DFT results

Crystal; Symmetry; Functional; Real part ε1 of the complex permittivity for 633 nm light; Imaginary part of the dielectric function at 633 nm
Pd₂PtAu; R-3m; r2SCAN; -15; 20